DFT results

compound & symmetry & functional & enthalpy of formation [eV atom⁻¹] & expt. \\
\hline
K2PtCl4 & P4/mmm & r2SCAN+rVV10 & -1.6 & formation enthalpy = -1054.4 kJ/mol, or -1.5612 eV/atom (298 K) \\
YIn$_{3}$Te$_{4}$ & No. 221 & r2SCAN+rVV10 & -0.7 & - \\